At the transition-state theory on r2SCAN+rVV10 level, the reaction C4H7O2* → C4H7O* + O* at a full inhibitor layer of butanoic acid (bound by nPrCOOH → C4H7O2* + ½ H2; 6.3 per nm²) on clean Ru(0001) (lateral cell area: 1.57 nm²) (remark: this method missed its lab check on layers' densities and losses; the products may lie far above their lowest places; with estimated vibrations) shows a log10 of the back-reaction rate constant in s⁻¹ at 250 °C of 8.8.
At the transition-state theory on rev-vdW-DF2//r2SCAN+rVV10 level, the reaction [C2H6N]* + MoCl5 → Cl* + [C2H6N]MoCl4 at a full inhibitor layer of (dimethylamino)trimethylsilane (bound by SiMe3(NMe2) + F* → C2H6N* + SiC3H9F; 2.5 per nm²) on amorphous HfO2 bearing 6.7 fluorine atoms per square nanometer (1.19 nm² slab cell, gas phase at 10 Pa) (remark: not checked against measurements; an unconfirmed saddle; in the adsorbed product the ligand only bridges to the surface; one patch of a glass that a learned potential made; other bonds change too; the slab has a lower form; with estimated vibrations) shows a log10 of the back-reaction rate constant in s⁻¹ at 400 °C of 0.3.
According to transition-state theory on r2SCAN+rVV10, the reaction [C2H3O2]* + Hf(NMe2)4 → NMe2* + [C2H3O2]Hf(NMe2)3* (Hf(NMe2)4 = tetrakis(dimethylamido)hafnium) at a full inhibitor layer of acetic acid (bound by AcOH → C2H3O2* + H*; 3.2 per nm²) on bare C54-TiSi2(001) (1.57 nm² cell, gas at 10 Pa) (remark: not checked against measurements; from a constrained structure, not a true saddle; the slab has a lower form; with estimated vibrations) has a log10 of the back-reaction rate constant in s⁻¹ at 250 °C of 11.7.
At the transition-state theory on r2SCAN+rVV10 level, the reaction MoF6 → MoF4* + F* + F* at a full inhibitor layer of butanal (bound by butanal → C4H7O* + ½ H2; 5.9 per nm²), less one molecule per cell, on clean Mo(110) (1.54 nm² slab cell, gas phase at 10 Pa) (remark: not checked against measurements; from a constrained structure, not a true saddle; the inhibitors move aside, over an unknown barrier; the rate leaves out the wait in a deeper state, so may be far too fast; the top may be a constrained point on the way into the layer; with estimated vibrations) shows a log10 of the back-reaction rate constant in s⁻¹ at 400 °C of -1.5 and a log10 γ (γ = reaction probability per collision) at 400 °C of 0.0.
According to transition-state theory on optB88-vdW//r2SCAN+rVV10, the reaction C3H9Si* → CH3* + C2H6Si* at a full inhibitor layer of (dimethylamino)trimethylsilane (bound by SiMe3(NMe2) → SiC3H9* + C2H6N*; 1.2 per nm²) on W(110) + (2×1)-O(3-fold hollow) at θ = 1/2 (lateral cell area: 1.70 nm²) (remark: r2SCAN+rVV10 missed its lab check on layers' densities and losses; the products may lie far above their lowest places; with estimated vibrations) has a log10 of the back-reaction rate constant in s⁻¹ at 250 °C of 2.5.
At the transition-state theory on optB88-vdW//r2SCAN+rVV10 level, the reaction [C4H9S]* + MoCl5 → Cl* + [C4H9S]MoCl4 at a full inhibitor layer of butanethiol (bound by BuSH → C4H9S* + ½ H2; 6.1 per nm²) on clean Co(0001) (1.47 nm² slab cell, gas phase at 10 Pa) (remark: not checked against measurements; a higher saddle may lie on the way; an inhibitor lifts off the surface, over an unknown barrier; from a constrained structure, not a true saddle; includes a rearrangement of the surface; the top may be a constrained point on the way into the layer; with estimated vibrations) shows a log10 of the back-reaction rate constant in s⁻¹ at 400 °C of -2.7 and a log10 γ (γ = reaction probability per collision) at 400 °C of -18.6.
At the transition-state theory on ωB97M-V//r2SCAN+rVV10 level, the reaction Mo(PhEt)(PhEt·H)* + H2 → MoH(PhEt)(PhEt·H)* + H* (with that H on an atom that held the fragment) on β-Si3N4(0001) with 6.0 OH and 6.0 NH per nm², carrying the product of O-H* + Mo(PhEt)2 → O-Mo(PhEt)(PhEt·H)* (1.50 nm² slab cell, gas phase at 10 Pa) (remark: not checked against measurements; a lower path may exist; a product has no bond to the surface, and might desorb; other bonds change too; the reference surface relaxed to a lower form; the slab has a lower form; the surface rearranged as it relaxed) shows a log10 of the back-reaction rate constant in s⁻¹ at 250 °C of -0.8.
According to transition-state theory on optB88-vdW//r2SCAN+rVV10, the reaction Ru(EtCp)2 → C14H17Ru* + H* (by C-H scission, on the surface's metal atoms; Ru(EtCp)2 = bis(ethylcyclopentadienyl)ruthenium) at a full inhibitor layer of benzaldehyde (bound by benzaldehyde → benzaldehyde*; 2.2 per nm²) on bare TiN(100) (1.78 nm² cell, gas at 10 Pa) (remark: not checked against measurements; from a constrained structure, not a true saddle; other bonds change too; with estimated vibrations) has a log10 of the back-reaction rate constant in s⁻¹ at 250 °C of 11.1.
At the transition-state theory on optB88-vdW//r2SCAN+rVV10 level, the reaction MoCl5 → MoCl4* + Cl* at a full inhibitor layer of (dimethylamino)trimethylsilane (bound by SiMe3(NMe2) → SiC5H14N* + H*; 2.7 per nm²), less one molecule per cell, on clean CoSi2(111) terminated by a Si-Co-Si trilayer (1.10 nm² slab cell, gas phase at 10 Pa) (remark: not checked against measurements; from a constrained structure, not a true saddle; with estimated vibrations) shows a log10 of the back-reaction rate constant in s⁻¹ at 400 °C of 11.1.
According to transition-state theory on optB88-vdW//r2SCAN+rVV10, the reaction Ru(PhEt)* + H2 → RuH(PhEt)* + H* (with that H on an atom that held the fragment) on amorphous WO3 with 4.1 OH per nm² (a model of tungsten's native oxide), carrying the product of Ru(PhEt)(Et-chd) → Ru(PhEt)* + Et-chd (1.46 nm² cell, gas at 10 Pa) (remark: not checked against measurements; a lower path may exist; one patch of a glass that a learned potential made; the precursor's own reaction is doubtful) has a log10 of the back-reaction rate constant in s⁻¹ at 250 °C of 10.4.
At the transition-state theory on optB88-vdW//r2SCAN+rVV10 level, the reaction Ru(tmm)(CO)3 → C7H5O3Ru* + H* (by C-H scission, on the surface's metal atoms; Ru(tmm)(CO)3 = tricarbonyl(trimethylenemethane)ruthenium) on bare W2N(001) with the tetragonal β-Mo2N structure (1.46 nm² slab cell, gas phase at 10 Pa) (remark: r2SCAN+rVV10 missed its lab check on sticking probabilities; its electronic state is in doubt; the slab has a lower form) shows a log10 of the back-reaction rate constant in s⁻¹ at 250 °C of 5.6 and a log10 γ (γ = reaction probability per collision) at 250 °C of 0.0.
At the transition-state theory on optB88-vdW//r2SCAN+rVV10 level, the reaction butanal → C4H7O* + H* (by C-H scission, on the surface's metal atoms) on bare cubic TaN(100), distorted (1.54 nm² cell, gas at 10 Pa) (remark: r2SCAN+rVV10 missed its lab check on sticking probabilities; a lower path may exist; a structure isn't fully relaxed; its electronic state is in doubt; the ideal slab's distortion is peculiar to this cell; with estimated vibrations) shows a log10 of the back-reaction rate constant in s⁻¹ at 250 °C of 7.6 and a log10 γ (γ = reaction probability per collision) at 250 °C of 0.0.
According to transition-state theory on rev-vdW-DF2//r2SCAN+rVV10, the reaction [C4H9S]* + MoCl5 → Cl* + [C4H9S]MoCl4 at a full inhibitor layer of butanethiol (bound by BuSH → C4H9S* + ½ H2; 5.9 per nm²) on clean Cu(100) (1.01 nm² slab cell, gas phase at 10 Pa) (remark: not checked against measurements; a lower path may exist; an inhibitor lifts off the surface, over an unknown barrier; each molecule is taken to wait as the bound ion; from a constrained structure, not a true saddle; includes a rearrangement of the surface; other bonds change too; the top may be a constrained point on the way into the layer; with estimated vibrations) has a log10 of the back-reaction rate constant in s⁻¹ at 400 °C of 3.9 and a log10 γ (γ = reaction probability per collision) at 400 °C of -12.5.
According to transition-state theory on optB88-vdW//r2SCAN+rVV10, the reaction Ge-H* + MoF6 → Ge-F* + MoHF5 on Ge(100)-(2×1), with one H on each dimer atom (1.28 nm² cell, gas at 10 Pa) (remark: r2SCAN+rVV10 missed its lab check on sticking probabilities; a higher saddle may lie on the way; the path was followed in a higher electronic state) has a log10 of the back-reaction rate constant in s⁻¹ at 250 °C of 11.4 and a log10 γ (γ = reaction probability per collision) at 250 °C of -7.6.
At the transition-state theory on HSE06-D3(BJ)//r2SCAN+rVV10 level, the reaction O-H* + MoCl5 → O-MoCl4* + HCl at a full inhibitor layer of (dimethylamino)trimethylsilane (bound by SiMe3(NMe2) + H* → SiC3H9* + C2H7N; 3.4 per nm²), less one molecule per cell, on silicon (100)-(2×1) surface in which every dimer carries one OH group and one hydrogen atom (OH always on the same side of the row) (1.18 nm² slab cell, gas phase at 10 Pa) (remark: not checked against measurements; its electronic state is in doubt; with estimated vibrations) shows a log10 of the back-reaction rate constant in s⁻¹ at 400 °C of 1.4 and a log10 γ (γ = reaction probability per collision) at 400 °C of -7.8.
According to transition-state theory on HSE06-D3(BJ)//r2SCAN+rVV10, the reaction Ru(tmm)(CO)3 → RuC7H6O3* (in which the surface's O-H bond parts; Ru(tmm)(CO)3 = tricarbonyl(trimethylenemethane)ruthenium) at a full inhibitor layer of (dimethylamino)trimethylsilane (bound by SiMe3(NMe2) + H* → SiC3H9* + C2H7N; 2.8 per nm²), less one molecule per cell, on hydroxylated (0001) surface of wurtzite ZnO with 5.6 bridging OH groups per nm² (1.44 nm² slab cell, gas phase at 10 Pa) (remark: not checked against measurements; other bonds change too; the polar slab has an unscreened field; with estimated vibrations) has a log10 of the back-reaction rate constant in s⁻¹ at 250 °C of 4.6.